DFT results

Crystal  Symmetry  Case  Functional  Remark  Result
ordered SnS1.2Se0.8  Cm, #8  P atom occupying a Se lattice site (site 3 of 4), substituted fraction x = 1/8  rVV10  doubtful: it relaxed to a cell whose proportions differ from the given one's by over 8%  substitution energy 1.47 eV
Sc2RuSn  -  (110) film, about 9 Å thick (on the ordered crystal's own axes)  r²SCAN  -  computed band gap 0.00 eV
Mg2Zn2Se3Te  Cm  neutral Mg vacancy (site 1 of 2), 32-atom cell  PBEsol  doubtful: the moment doesn't fit the electron count, so bands are partly filled on this k-mesh  net spin moment of the cell 1.022 μB; largest spin moment on one atom 0.224 μB
RhCo2Ni9  P4/mmm  neutral Ni vacancy (site 2 of 4), 48-atom cell  PBEsol  -  density of states within about 0.4 eV of the Fermi level 1.443 states/eV per atom; spin polarisation near the Fermi level -59.35 %; net spin moment of the cell 40.01 μB; largest spin moment on one atom 1.843 μB
Fe3SnGe  R-3m, #166  -  PBEsol  -  density of states within about 0.2 eV of the Fermi level 0.602 states/eV per atom; spin polarisation near the Fermi level 0.02 %; shear modulus (Hill average) 71.98 GPa; Young's modulus (Hill average) 182.6 GPa; elastic constant C11 252.3 GPa; elastic constant C12 111.9 GPa
Ba2Ag2Sn  -  (010) surface slab, ~13 Å thick, indexed on the ordered crystal's axes, outermost Ag replaced by Au  HSE12  doubtful  work function 2.81 eV
Ti2TaNi2Al5  P4/mbm, #127  neutral Al monovacancy (next to 4 Al, 4 Ni and 4 Ti), 40 atoms per supercell  r²SCAN  -  density of states within about 0.4 eV of the Fermi level 0.575 states/eV per atom
Ca2TaPt3Si4  C222, #21  -  vdW-DF2  -  density of states within about 0.4 eV of the Fermi level 0.456 states/eV per atom